Simulation summary

The (11-20) surface of HgAs2 (P-3m1) (9.2 Å film) was studied in PET-OMAD-S+D3(BJ) (machine-learned potential), where its surface energy σ equals 0.70 J m⁻².

CrMnV3 (C2/c, No. 15) was studied in DFT-PBEsol, where its average DOS within approximately ±0.4 eV of the Fermi level equals 0.773 states/eV per atom.